GGA-PBEsol predicts that V5P4Br4 (space group No. 8) (remark: doubtful: it includes the strain energy of another functional's geometry) has a formation energy of -0.53 eV per atom.
GGA-PBEsol gives GaAlNP (space group No. 8) (+0.8% biaxial strain in the (001) plane) an energy relative to the unstrained cell of 1.132 meV/atom and a mean in-plane stress, positive in tension of 1.558 GPa.
GGA-PBE gives ordered Mg0.4Zn0.6O (space group No. 160) a formation energy of -1.92 eV per atom.
GGA-PBEsol predicts that B2 CuPd (+2% biaxial strain in the (001) plane, other dimensions held) has a mean distance to the nearest neighbour of 2.600 Å, a shortest distance from Pd to its first shell of neighbours of 2.600 Å and a longest distance from Pd to its first shell of neighbours of 2.600 Å.
GGA-PBE gives VOTe (space group No. 65) (on the lattice of TaOTe) a magnetic moment of 0.46 μB per atom.
WC predicts that an atomically thin sheet of hafnium triselenide has an ionization energy of 5.32 eV.
r²SCAN gives TiHfCN (space group P4/mmm) (-0.8% uniaxial strain along [001]) a density of states within about 0.2 eV of the Fermi level of 0.293 states/eV per atom, a mean Fermi velocity of 6.739 10⁵ m/s, an energy relative to the unstrained cell of 1.241 meV/atom and a uniaxial stress, positive in tension of -4.726 GPa.
r²SCAN gives ZrSiC2 (space group No. 160) a volume of 13.3 Å³ per atom.
HSE06@PBE predicts that HgMgS2 (space group P63mc) has a computed smallest direct gap of 1.733 eV.
GGA-PBE predicts that K3ErI6 (space group No. 225) has a formation energy of -1.44 eV per atom.
DFT-LDA gives NbMoCo6 (space group No. 187) (remark: doubtful) a magnetic moment of 0.00 μB per atom.
GGA-PBEsol gives ordered Sn0.25Ge0.375Si0.375 (space group No. 8) a shortest distance from Ge to its first shell of neighbours of 2.406 Å and a longest distance from Ge to its first shell of neighbours of 2.626 Å.
CHGNet 0.3.0 (machine-learned potential) gives CdZn2S3 (space group No. 156) (-1.5% uniaxial strain along [11-20]) an energy relative to the unstrained cell of 0.706 meV/atom and a uniaxial stress, positive in tension of -0.733 GPa.
GGA-PBEsol predicts that Pd2NiPtGe4 (space group Pm) has a lattice constant a of 5.611 Å, a lattice constant b of 3.584 Å, a lattice constant c of 6.076 Å, a density of 10.29 g/cm³, a mean distance to the nearest neighbour of 2.437 Å and a β of the conventional cell of 90.06 °.
GGA-PBE predicts that TlGaSTe (space group No. 6) has a mean distance from the Tl site to its 4 nearest neighbours of 2.829 Å.
revTPSS predicts that SiSn (space group Pm-3m) (remark: doubtful: it includes the strain energy of another functional's geometry) has a formation energy of 0.30 eV per atom.